Computed values

formula; functional; d_min(O–Rh), adsorbate O to surface Rh [Å]; d_min(C–Rh), adsorbate C to surface Rh [Å]; d_min(H–Rh), adsorbate H to surface Rh [Å]; r(O–C) within the adsorbate [Å]; max. C-C bond length (adsorbate) [Å]; r(C–H) within the adsorbate [Å]
cyclo-CCH2CH2CH(O)CHCH2CH2CH adsorbed on Rh(111); rev-vdW-DF2; 1.98; 2.02; 1.80; 1.41; 1.54; 1.18